{"formula": "Cu3Si5P8", "sg": "C2, monoclinic", "xc": "r²SCAN", "E_form [eV atom⁻¹]": -0.26}
{"formula": "KSCN", "sg": "Ima2, orthorhombic", "xc": "G0W0@r2SCAN", "calculated spin-orbit-corrected G0W0 minimum direct gap [eV]": 7.21, "lowest direct bandgap relative to the fundamental bandgap (one-shot GW with spin-orbit interaction) [eV]": 0.15}
{"formula": "Cd4PI5", "sg": "Pmm2", "xc": "r2SCAN+rVV10", "density ρ [g/cc]": 5.03, "ΔE vs. competing phases [meV per atom]": 19, "cohesive energy (E_coh) [eV atom⁻¹]": 2.17}
{"formula": "Ta2Pt3S8", "sg": "Pbam, orthorhombic", "xc": "r²SCAN", "calculated Kane energy at the minimum direct band gap [eV]": 0.00}